Computed values

crystal & space group & case & method & remark & result \\
\hline
elementary step SiBr2N(CH3)2* + * → SiBrN(CH3)2* + Br* on tetragonal MoSi2(112) with Si termination & - & - & RPBE//rev-vdW-DF2 & not checked against measurements & reaction energy (each species adsorbed separately) -0.40 eV \\
amorphous In-Ga-Sn oxide (In:Ga:Sn = 4:1:1) & - & - & r2SCAN meta-GGA & a learned potential made the glass; not checked against measurements & share of In atoms with coordination number 4 2 %; share of In atoms with coordination number 5 38 %; share of In atoms with coordination number 6 56 %; share of In atoms with coordination number 7 4 % \\
C & Fd-3m & S on C's site & G0W0 from r2SCAN + r2SCAN relaxation energies & an unsure finite-size correction; the host's gap may be too narrow; not converged with the cell's size; not checked against measurements & transition level above valence band (+2/+1) 2.85 eV \\
clean (110) facet of Mo & - & Mo(CO)6 adsorbed on a full inhibitor layer of aniline (bound by aniline → C6H6N* + ½ H2; 2.6 per nm²), 1.54 nm² periodic slab, gas held at 10 Pa & transition-state theory on optB88-vdW//r2SCAN+rVV10 & not checked against measurements; with estimated vibrations & log10 of the equilibrium fractional coverage by the intact molecule, ignoring reactions (250 °C) -7.6 \\